Simulation summary

| crystal | system | theory | remark | top of the occupied states relative to that of the polar orthorhombic Pca2_1 film, anion-aligned [eV] | ΔE$_{CBM}$ vs polar Pca21 film (anion alignment) [eV] |
|---|---|---|---|---|---|
| HfO$_{2}$ in the tetragonal P42/nmc structure with Sc replacing 6.25% of the cations, charge-balanced by vacancies on 1.56% of the O sites | on a (001) polar-phase template at 0% epitaxial strain, in its own energetically favored orientation, one Hf$_{30}$Sc$_{2}$O$_{63}$ quasirandom configuration | HSE06 on r2SCAN+rVV10 geometries | not checked against measurements; the tetragonal cell is distorted, and is tetragonal only on average | -0.09 | 0.53 |